[DFT-r2SCAN] La2Ni17 (R-3m): volume = 12.8 Å³ per atom
[r2SCAN+U] triclinic Ca5MgFe4(CO2)2(CO3)12 (P-1, #2): volume = 11.7 Å³ per atom